Simulation summary

formula & system & theory & remark & result \\
\hline
bare Ru(0001) & reaction [C9H15N2]* + HfCl4 → Cl* + [C9H15N2]HfCl3* at a full inhibitor layer of 1,3-diisopropylimidazol-2-ylidene (bound by IiPr → C9H15N2* + ½ H2; 1.9 per nm²), 1.57 nm² cell & rev-vdW-DF2//r²SCAN+rVV10 & not checked against measurements & saddle-point energy relative to the isolated reactants 1.66 eV; E$_{TS}$ − E$_{IS}$, with the adsorbed state as initial state (IS) 2.08 eV; ΔE$_r$ for forming the adsorbed products from the non-interacting reactants 0.10 eV \\
bare Mo(110) slab & reaction MoO2Cl2 → MoO2Cl2* (between the inhibitors) at a full inhibitor layer of octylphosphonic acid (bound by OctPO3H2 → PC8H18O3* + ½ H2; 5.9 per nm²), less one molecule per cell,, 1.54 nm² of surface per supercell & rev-vdW-DF2//r²SCAN+rVV10 & not checked against measurements; the reference layer relaxed to a lower form; the top may be a constrained point on the way into the layer & saddle-point energy relative to the isolated reactants 0.68 eV; E$_{TS}$ − E$_{IS}$, with the adsorbed state as initial state (IS) 1.44 eV \\
4H-SiC(0001):H (one Si–H bond per topmost Si) & reaction Si-H* + Hf(NEtMe)4 → Si-Hf(NEtMe)3* + HNEtMe (Hf(NEtMe)4 = tetrakis(ethylmethylamido)hafnium), surface cell area 1.56 nm², p = 10 Pa & transition-state theory on HSE06-D3(BJ)//r²SCAN+rVV10 & r2SCAN+rVV10 missed its lab check on sticking probabilities; a lower path may exist; on the hexagonally stacked one of this polytype's two terraces; the saddle may be that of another motion & log₁₀ of the net reaction rate per surface site (s⁻¹) at 150 °C, side reactions ignored -15.6; log₁₀ of the net reaction rate per surface site (s⁻¹) at 250 °C, side reactions ignored -13.6; log₁₀ of the net reaction rate per surface site (s⁻¹) at 350 °C, side reactions ignored -12.2; log₁₀ of the net reaction rate per surface site (s⁻¹) at 450 °C, side reactions ignored -11.2 \\
native cobalt oxide, modelled as wurtzite CoO(0001) with 5.7 bridging OH/nm² & H2O adsorbed on a full inhibitor layer of butylphosphonic acid (bound by BuPO3H2 → PC4H10O3* + H*; 2.8 per nm²), 1.40 nm² of surface per supercell & transition-state theory on rev-vdW-DF2//r²SCAN+rVV10 & r2SCAN+rVV10 missed its lab check on layers' densities and losses; includes a rearrangement of the surface; this method nearly closes the oxide's gap & Arrhenius parameter E$_a$ of molecular desorption at 250 °C 0.41 eV; log10 k$_{des}$ (k$_{des}$ in s⁻¹) for desorption of the intact molecule at 150 °C 11.7; log10 k$_{des}$ (k$_{des}$ in s⁻¹) for desorption of the intact molecule at 250 °C 12.6 \\
hexagonal La$_2$O$_3$(0001) surface with a hydroxyl density of 10.0 OH/nm² & reaction [C4H9S]* + Ru(EtCp)2 → EtCp* + [C4H9S]Ru(EtCp) (Ru(EtCp)2 = bis(ethylcyclopentadienyl)ruthenium) at a full inhibitor layer of butanethiol (bound by BuSH + OH* → C4H9S* + H2O; 5.8 per nm²), 1.20 nm² of surface per supercell & r²SCAN+rVV10 & not checked against measurements; from a constrained structure, not a true saddle; the slab has a lower form; the surface has many forms, and lower ones may exist & saddle-point energy relative to the isolated reactants 10.01 eV \\
bare Mo(110) versus aminated monoclinic HfO2(001), with 3.8 bridging NH2 and 3.8 bridging OH per nm² & initial uptake of MoOCl4 with no inhibitor, precursor pressure of 10 Pa & transition-state theory on rev-vdW-DF2//r²SCAN+rVV10 (no better than guessing on published processes) & this method missed its lab check on sticking probabilities; first steps on ideal surfaces, not a film's selectivity; the slab has a lower form; this approach missed its lab check on selectivity; uptake on Mo(110) may be too high; uptake on nitrided HfO2 is rough & log10 of the uptake rate on Mo(110) over that on nitrided HfO2 (250 °C) 0.6; log10 of the uptake rate on Mo(110) over that on nitrided HfO2 (400 °C) 1.0; log10 of the uptake rate on Mo(110) over that on nitrided HfO2 (550 °C) 1.3 \\
a-TiO$_2$ with 4.1 OH groups per nm² after chemisorption of Ru(PhEt)(Et-chd) at a surface O-H site to form O-Ru(PhEt)(Et-chd·H)* & reaction Ru(PhEt)(Et-chd·H)* + H2 → Ru(Et-chd·H)(H2)* + PhEt (with the co-reactant's H-H bond parted), surface cell area 1.46 nm², p = 10 Pa & transition-state theory on r²SCAN+rVV10 & not checked against measurements; a lower path may exist; an approximate top, which may be no true saddle; one patch of a glass that a learned potential made; the precursor's own reaction is doubtful & Arrhenius activation energy at 250 °C, relative to the adsorbed state 1.28 eV; decadic logarithm of the rate coefficient in s⁻¹ for reaction out of the adsorbed state at 250 °C -0.5; log10 of the reaction probability at 250 °C -13.2 \\
bare Cu(111) slab & reaction [C6H6N]* + Ir(MeCp)(chd) → MeCp* + [C6H6N]Ir(chd) (Ir(MeCp)(chd) = (1,3-cyclohexadiene)(methylcyclopentadienyl)iridium) at a full inhibitor layer of aniline (bound by aniline → C6H6N* + ½ H2; 5.4 per nm²), 1.48 nm² of surface per supercell & r²SCAN+rVV10 & not checked against measurements; a surface atom is drawn up, over an unknown barrier; an inhibitor lifts off the surface, over an unknown barrier; from a constrained structure, not a true saddle & saddle-point energy relative to the isolated reactants 3.32 eV; E$_{TS}$ − E$_{IS}$, with the adsorbed state as initial state (IS) 3.83 eV \\
bare W(110) slab & tetrakis(dimethylamido)hafnium adsorbed on a full inhibitor layer of 1-octanethiol (bound by OctSH → C8H17S* + ½ H2; 6.1 per nm²), 1.48 nm² of surface per supercell & r²SCAN+rVV10 & - & closest H···H contact between the adsorbed molecule and the inhibitor layer 2.20 Å; z(Hf, precursor) − z(top heavy atom, undisturbed layer) 4.1 Å; net molecular charge in the adsorbed state (Bader partitioning) 0.01 e \\
amorphous Al$_2$O$_3$ with 7.2×10¹⁴ OH/cm² & reaction O-H* + MoCl5 → O-MoCl4* + HCl at a full inhibitor layer of pinacolborane (bound by HBpin + H* → BC6H12O2* + H2; 2.7 per nm²), less one molecule per cell,, surface cell area 1.11 nm², p = 10 Pa & transition-state theory on HSE06-D3(BJ)//r²SCAN+rVV10 & not checked against measurements; one patch of a glass that a learned potential made; the slab has a lower form; with estimated vibrations & decadic logarithm of the rate coefficient in s⁻¹ for reaction out of the adsorbed state at 400 °C 5.3 \\
Co(0001), with a full layer of H in fcc hollows & reaction Ru(EtCp)2 → C14H17Ru* + H* (by C-H scission; Ru(EtCp)2 = bis(ethylcyclopentadienyl)ruthenium), 0.84 nm² cell & RPBE//r²SCAN+rVV10 & not checked against measurements & ΔE$_r$ for forming the adsorbed products from the non-interacting reactants 2.71 eV \\
bare cubic TaN(100), distorted & full inhibitor layer of (dimethylamino)trimethylsilane (bound by SiMe3(NMe2) → SiC5H14N* + ½ H2), 1.54 nm² cell, 1.9 molecules per nm² & r²SCAN+rVV10 & its electronic state is in doubt & vacuum level relative to the Fermi level, E$_{vac}$ − E$_F$ 2.45 eV \\